Calculated properties

1. Sc2Pd4ZnIn (space group R-3m), +1.5% biaxial strain in the (11-20) plane: PET-OMAD-S (machine-learned potential) strain energy E_s 4.116 meV atom⁻¹, mean in-plane stress (negative in compression) 2.612 GPa